one adsorbed Al atom at an A-type step (square microfacet) of Al(111) with an alternating Al–Ag step edge by r2SCAN+rVV10 (remark: this method missed its lab check on metal adatoms; the adatom is metastable, as it's lower once it enters or rearranges the surface; the added element's arrangement is assumed) → E$_{ad}$ at the lower side of the step edge (isolated-atom reference, negative = stable) -3.588 eV
isolated Sn adatom at the B-type step (triangular microfacet) on Rh(111) by RPBE (remark: the same calculation in r2SCAN+rVV10 missed its lab check on metal adatoms) → E$_{ad}$ at the lower side of the step edge (isolated-atom reference, negative = stable) -4.705 eV
isolated Ti adatom at the B-type step (triangular microfacet) on Pt(111) by r2SCAN+rVV10 (remark: this method missed its lab check on metal adatoms; the adatom is metastable, as it's lower once it enters or rearranges the surface; the slab's magnetism may be an artefact) → E$_{ad}$ at the lower side of the step edge (isolated-atom reference, negative = stable) -7.354 eV
isolated Ni adatom at the B-type step (triangular microfacet) on Hf(0001) by r2SCAN+rVV10 (remark: this method missed its lab check on metal adatoms; the slab's magnetism may be an artefact) → E$_{ad}$ at the lower side of the step edge (isolated-atom reference, negative = stable) -5.421 eV
isolated Mn adatom at the B-type step (triangular microfacet) on Pd(111) by RPBE (remark: the same calculation in r2SCAN+rVV10 missed its lab check on metal adatoms; the slab's magnetism may be an artefact) → E$_{ad}$ at the lower side of the step edge (isolated-atom reference, negative = stable) -3.734 eV